Simulation summary

* TaNbNi (Fmmm), (110) surface plane, 4.2 Å thick film: HSE06 theoretical electronic band gap 0.00 eV
* NiNb2S4Se2 (C2/m), freestanding sheet, 1 layer thick: HSE06+D3(BJ) theoretical electronic band gap 0.00 eV
* ordered Ba0.5Sr0.25Ca0.25Te (P2/m): B3LYP theoretical electronic band gap 2.77 eV
* Tl4InBr5 (I4/m), (110) surface plane, 7.3 Å thick film: vdW-DF2 theoretical electronic band gap 2.36 eV
* MgTaRh2 (I4/mmm), (100) surface plane, 8.4 Å thick film: HISS theoretical electronic band gap 0.00 eV
* Pb4CdS2Se3 (Cm): HSE06 theoretical electronic band gap 0.87 eV
* δ-Pd2Al3, (11-20) surface plane, 4.2 Å thick film: optB88-vdW theoretical electronic band gap 0.00 eV
* NbNi8 (I4/mmm), (100) surface plane, 11.2 Å thick film: HSE06 theoretical electronic band gap 0.00 eV
* MoCoNi2Si5 (Imm2), (010) surface, 7.6 Å film: HSE06 theoretical electronic band gap 0.00 eV
* TaSnSSe3 (Pm), freestanding sheet, layer count 4: HSEsol theoretical electronic band gap 0.00 eV
* Pt3S4 (Pm-3n): r2SCAN theoretical electronic band gap 0.00 eV
* PtIn5 (I4/mcm), (100) surface, 7.0 Å film: PBEsol theoretical electronic band gap 0.00 eV